First-principles data

Mg3Y6Cu2Ni in Cmmm
functional: AM05
remark: doubtful: it includes the strain energy of another functional's geometry
E_mix (ref. MgY2Cu and MgY2Ni, both P4/mmm): -4.204 meV atom⁻¹